Simulation summary

Within r²SCAN+rVV10, one H2 molecule in low-density amorphous SiO2 (most stable site in a single supercell, center 2.75 Å from the nearest unperturbed host atom, shortest guest–host distance d(H–O) = 2.54 Å, static) (remark: the glass is a bond-switching model) is found to have a Bader charge of the molecule of 0.01 e, a bond length in the molecule of 0.745 Å, a largest displacement of an atom of the glass of 0.05 Å and a strain energy of the glass of 0.01 eV.

One CO molecule in organosilicate glass (SiCOH) with 25% of the bridging O atoms replaced by CH2 (Si32C16O48H32 supercell) (most stable site in a single supercell, center 3.36 Å from the nearest unperturbed host atom, shortest guest–host distance d(C–H) = 2.92 Å, static) was studied in r²SCAN+rVV10 (remark: the glass is a bond-switching model), where its Bader charge of the molecule equals 0.00 e, its bond length in the molecule equals 1.136 Å, its largest displacement of an atom of the glass equals 0.04 Å and its strain energy of the glass equals 0.00 eV.

Within r²SCAN+rVV10, one triplet O2 molecule in organosilicate glass (SiCOH) with two methyl groups to three Si (modelled as Si27C18O45H54) (at one cell's lowest site, centred 2.36 Å from the nearest atom of the undisturbed glass, closest contact O to H 2.52 Å, at rest) (remark: the glass is a bond-switching model; the search can miss sites where the gas takes an electron or reacts) is found to have a Bader charge of the molecule of -0.02 e, a share of the free molecule's spin that stays on it of 0.99, a bond length in the molecule of 1.223 Å, a largest displacement of an atom of the glass of 2.32 Å and a strain energy of the glass of 0.06 eV.

Within r²SCAN+rVV10, one CO2 molecule in vitreous Si4O5N2 (most stable site in a single supercell, center 2.87 Å from the nearest unperturbed host atom, shortest guest–host distance d(C–O) = 2.86 Å, static) (remark: a learned potential made the glass; for the intact gas, which may also react with the glass) is found to have a Bader charge of the molecule of -0.02 e, a longest bond length in the molecule of 1.170 Å, a largest displacement of an atom of the glass of 0.06 Å and a strain energy of the glass of 0.01 eV.

Within r²SCAN+rVV10, one H2O molecule in amorphous fluorinated silicon oxide (SiOF) with 7 at.% fluorine (simulation cell Si36F8O68) (most stable site in a single supercell, center 2.63 Å from the nearest unperturbed host atom, shortest guest–host distance d(H–O) = 2.01 Å, static) (remark: the glass is a bond-switching model) is found to have a Bader charge of the molecule of -0.01 e, a longest bond length in the molecule of 0.968 Å, a largest displacement of an atom of the glass of 0.17 Å and a strain energy of the glass of 0.10 eV.

One H2 molecule in a-SiO2 with OH:Si = 1:6 (Si36O75H6 cell) (at one cell's bottleneck, in a ring of 9 Si and 9 O atoms, centred 1.75 Å from the nearest atom of the undisturbed glass, closest contact H to H 2.06 Å, at the transition state) was studied in r²SCAN+rVV10 (remark: the glass is a bond-switching model), where its Bader charge of the molecule equals 0.01 e, its bond length in the molecule equals 0.740 Å, its largest displacement of an atom of the glass equals 0.49 Å and its strain energy of the glass equals 0.11 eV.

Within r²SCAN+rVV10, one NH3 molecule in Si36N22C28H54 model of a-SiCN:H at 39 at% H (saddle point at one simulation cell's bottleneck, Si12C5N7 ring, centered 1.38 Å from the closest atom of the pristine glass, closest contact H···H = 1.83 Å) (remark: the glass is a bond-switching model; a lower path may be missing) is found to have a Bader charge of the molecule of 0.00 e, a longest bond length in the molecule of 1.018 Å, a largest displacement of an atom of the glass of 1.14 Å and a strain energy of the glass of 0.75 eV.

Within r²SCAN+rVV10, one NH3 molecule in a-C:H with 36 at.% H (modeled as C96H54) (at one cell's bottleneck, in a ring of 27 C atoms, centred 1.45 Å from the nearest atom of the undisturbed glass, closest contact H to H 1.68 Å, at the transition state) (remark: the glass is a bond-switching model; for the intact gas, which may also react with the glass) is found to have a Bader charge of the molecule of 0.01 e, a longest bond length in the molecule of 1.015 Å, a largest displacement of an atom of the glass of 0.97 Å and a strain energy of the glass of 0.83 eV.

One NH3 molecule in a-SiOCN (11 at.% H, Si40O40N18C10H14 supercell) (saddle point at one simulation cell's bottleneck, Si10C4O6 ring, centered 1.13 Å from the closest atom of the pristine glass, closest contact H···H = 1.95 Å) was studied in r²SCAN+rVV10 (remark: the glass is a bond-switching model), where its Bader charge of the molecule equals 0.02 e, its longest bond length in the molecule equals 1.019 Å, its largest displacement of an atom of the glass equals 1.54 Å and its strain energy of the glass equals 0.61 eV.

One HF molecule in amorphous SiOC (9 at.% C, no H, modeled as Si42C10O64) (most stable site in a single supercell, center 2.59 Å from the nearest unperturbed host atom, shortest guest–host distance d(H–O) = 1.71 Å, static) was studied in r²SCAN+rVV10 (remark: the glass is a bond-switching model; for the intact gas, which may also react with the glass), where its Bader charge of the molecule equals -0.03 e, its bond length in the molecule equals 0.949 Å, its largest displacement of an atom of the glass equals 0.07 Å and its strain energy of the glass equals 0.05 eV.

Within r²SCAN+rVV10, one N2 molecule in hydrogenated amorphous silicon (a-Si:H) containing 10% hydrogen (H12Si108 supercell) (at the TS in the bottleneck ring (16 Si) of one supercell, centered 1.34 Å from the nearest atom of the undistorted network, nearest contact 2.07 Å (N–H)) (remark: a learned potential made the glass; for the intact gas, which may also react with the glass) is found to have a Bader charge of the molecule of -0.10 e, a bond length in the molecule of 1.115 Å, a largest displacement of an atom of the glass of 0.88 Å and a strain energy of the glass of 0.94 eV.

One HCl molecule in hydrogenated amorphous silicon carbide (SiC:H) with 42% H (modelled as Si40C44H60) (at one cell's lowest site, centred 2.29 Å from the nearest atom of the undisturbed glass, closest contact H to C 1.70 Å, at rest) was studied in r²SCAN+rVV10 (remark: the glass is a bond-switching model; for the intact gas, which may also react with the glass), where its Bader charge of the molecule equals -0.10 e, its bond length in the molecule equals 1.348 Å, its largest displacement of an atom of the glass equals 0.21 Å and its strain energy of the glass equals 0.16 eV.

Within r²SCAN+rVV10, one CH4 molecule in glassy phosphosilicate network of composition Si32P4O74 with 0.125 P atoms per Si (most stable site in a single supercell, center 2.77 Å from the nearest unperturbed host atom, shortest guest–host distance d(H–O) = 2.48 Å, static) (remark: the glass is a bond-switching model) is found to have a Bader charge of the molecule of 0.01 e, a longest bond length in the molecule of 1.092 Å, a largest displacement of an atom of the glass of 0.24 Å and a strain energy of the glass of 0.08 eV.